Computed values

Compound  Case  Method  Mo partial atomic charge (Hirshfeld) [e]  Hirshfeld net atomic charge on each oxygen [e]  Hirshfeld group charge q(NH2) of the amido ligand [e]  Stockholder (Hirshfeld) charge of the N,N'-diisopropylacetamidinato ligand [e]
gaseous MoO2(NH2)(iPr-amd)  name: amido(N,N'-diisopropylacetamidinato)dioxomolybdenum  ωB97X-D3(BJ)  0.90  -0.37  -0.12  -0.03